At the r2SCAN level, Y<sub>5</sub>CuAg<sub>4</sub> (space group P4/mmm) shows a colour CIELAB (L*) of 70, a colour CIELAB (a*) of 7, a colour CIELAB (b*) of 7 and a colour CIELAB (C*) of 10. According to r2SCAN, Pd<sub>5</sub>Zn<sub>2</sub>In (space group I4/mmm) has a colour CIELAB (L*) of 83, a colour CIELAB (a*) of -1, a colour CIELAB (b*) of 7 and a colour CIELAB (C*) of 7. According to r2SCAN, ScWMo2 (space group Imm2) has a colour CIELAB (L*) of 82, a colour CIELAB (a*) of 1, a colour CIELAB (b*) of 3 and a colour CIELAB (C*) of 3. At the r2SCAN level, Ni2PtGe (space group Cmcm) shows a colour CIELAB (L*) of 79, a colour CIELAB (a*) of 2, a colour CIELAB (b*) of 7 and a colour CIELAB (C*) of 7. At the r2SCAN level, FeCo<sub>4</sub> (space group I4/m) shows a colour CIELAB (L*) of 75, a colour CIELAB (a*) of 1, a colour CIELAB (b*) of -5 and a colour CIELAB (C*) of 5. At the r2SCAN level, CaLaAl (space group P6<sub>3</sub>/mmc) shows a colour CIELAB (L*) of 80, a colour CIELAB (a*) of -1, a colour CIELAB (b*) of 3 and a colour CIELAB (C*) of 3. According to r2SCAN, Ca<sub>3</sub>Cu<sub>4</sub>Sn<sub>4</sub> (space group C2/m) has a colour CIELAB (L*) of 76, a colour CIELAB (a*) of 0.00, a colour CIELAB (b*) of 10 and a colour CIELAB (C*) of 10. At the r2SCAN level, Sr2Cu4SbAs3 (space group P-4m2) shows a colour CIELAB (L*) of 64, a colour CIELAB (a*) of -3, a colour CIELAB (b*) of -10 and a colour CIELAB (C*) of 11. At the r2SCAN level, TaNi2Au (space group I-4m2) shows a colour CIELAB (L*) of 79, a colour CIELAB (a*) of -1, a colour CIELAB (b*) of -3 and a colour CIELAB (C*) of 3. According to r2SCAN+U+rVV10, Rb<sub>2</sub>NaMnBr<sub>6</sub> (space group Fm-3m) has a colour CIELAB (L*) of 32, a colour CIELAB (a*) of -4, a colour CIELAB (b*) of -12 and a colour CIELAB (C*) of 12. According to r2SCAN, YPtGe2 (space group Immm) has a colour CIELAB (L*) of 75, a colour CIELAB (a*) of 0.00, a colour CIELAB (b*) of 1 and a colour CIELAB (C*) of 1. According to r2SCAN, NbCuSi (space group I4/mmm) has a colour CIELAB (L*) of 76, a colour CIELAB (a*) of -1, a colour CIELAB (b*) of 2 and a colour CIELAB (C*) of 2. At the r2SCAN level, TiPd<sub>2</sub>Au<sub>2</sub> (space group C2/m) shows a colour CIELAB (L*) of 80, a colour CIELAB (a*) of 1, a colour CIELAB (b*) of -5 and a colour CIELAB (C*) of 5. According to r2SCAN, Mg<sub>3</sub>ZnGa<sub>3</sub>Ge<sub>2</sub> (space group P-62m) has a colour CIELAB (L*) of 84, a colour CIELAB (a*) of 2, a colour CIELAB (b*) of -8 and a colour CIELAB (C*) of 8. According to r2SCAN, Ir<sub>2</sub>CoSi (space group Cmcm) has a colour CIELAB (L*) of 77, a colour CIELAB (a*) of 0.00, a colour CIELAB (b*) of 1 and a colour CIELAB (C*) of 1. At the r2SCAN level, La<sub>2</sub>AgAl<sub>7</sub> (space group P-4m2) shows a colour CIELAB (L*) of 83, a colour CIELAB (a*) of 1, a colour CIELAB (b*) of 3 and a colour CIELAB (C*) of 3. At the r2SCAN level, Rh<sub>6</sub>Ir<sub>2</sub>Cu (space group C2/m) shows a colour CIELAB (L*) of 91, a colour CIELAB (a*) of 0.00, a colour CIELAB (b*) of 2 and a colour CIELAB (C*) of 2. At the r2SCAN level, YSc<sub>2</sub>B<sub>6</sub> (space group P6/mmm) shows a colour CIELAB (L*) of 68, a colour CIELAB (a*) of -2, a colour CIELAB (b*) of -3 and a colour CIELAB (C*) of 4. According to r2SCAN, Ta<sub>2</sub>Ru<sub>3</sub>Zn (space group P4/mmm) has a colour CIELAB (L*) of 79, a colour CIELAB (a*) of 1, a colour CIELAB (b*) of 1 and a colour CIELAB (C*) of 2. According to r2SCAN, ZrRuP (space group Pnma) has a colour CIELAB (L*) of 76, a colour CIELAB (a*) of 4, a colour CIELAB (b*) of 1 and a colour CIELAB (C*) of 4. At the r2SCAN level, Mg2Pt4Ga3 (space group Cmce) shows a colour CIELAB (L*) of 82, a colour CIELAB (a*) of 2, a colour CIELAB (b*) of 6 and a colour CIELAB (C*) of 7. At the r2SCAN level, Lu (space group P63/mmc) shows a colour CIELAB (L*) of 77, a colour CIELAB (a*) of -2, a colour CIELAB (b*) of -3 and a colour CIELAB (C*) of 4. According to r2SCAN, Ca<sub>2</sub>Cu<sub>9</sub>Zn<sub>3</sub> (space group C222) has a colour CIELAB (L*) of 87, a colour CIELAB (a*) of 4, a colour CIELAB (b*) of 10 and a colour CIELAB (C*) of 11. At the r2SCAN+rVV10 level, TaNbCS<sub>2</sub> (space group P3m1) shows a colour CIELAB (L*) of 62, a colour CIELAB (a*) of -3, a colour CIELAB (b*) of -8 and a colour CIELAB (C*) of 9. At the r2SCAN level, La<sub>3</sub>Pd<sub>2</sub>Al<sub>7</sub> (space group R-3m) shows a colour CIELAB (L*) of 81, a colour CIELAB (a*) of 0.00, a colour CIELAB (b*) of -1 and a colour CIELAB (C*) of 1. At the r2SCAN level, BaCuIn<sub>4</sub> (space group Cmcm) shows a colour CIELAB (L*) of 87, a colour CIELAB (a*) of 1, a colour CIELAB (b*) of 3 and a colour CIELAB (C*) of 3. According to r2SCAN+rVV10, LaGaP (space group C2/m) has a colour CIELAB (L*) of 60, a colour CIELAB (a*) of 0.00, a colour CIELAB (b*) of -8 and a colour CIELAB (C*) of 8. At the r2SCAN level, SrAl2 (space group Imma) shows a colour CIELAB (L*) of 82, a colour CIELAB (a*) of -2, a colour CIELAB (b*) of 1 and a colour CIELAB (C*) of 2. According to r2SCAN, Sr2Cu3GaSn4 (space group P-4m2) has a colour CIELAB (L*) of 78, a colour CIELAB (a*) of -1, a colour CIELAB (b*) of 3 and a colour CIELAB (C*) of 4. According to r2SCAN, HfNbMnCo (space group F-43m) has a colour CIELAB (L*) of 78, a colour CIELAB (a*) of 1, a colour CIELAB (b*) of -2 and a colour CIELAB (C*) of 3. At the r2SCAN level, Sc4GeAsSe2 (space group P2/m) shows a colour CIELAB (L*) of 68, a colour CIELAB (a*) of 1, a colour CIELAB (b*) of 5 and a colour CIELAB (C*) of 5. At the r2SCAN+rVV10 level, NiSe<sub>2</sub> (space group P-3m1) shows a colour CIELAB (L*) of 84, a colour CIELAB (a*) of -4, a colour CIELAB (b*) of 2 and a colour CIELAB (C*) of 4.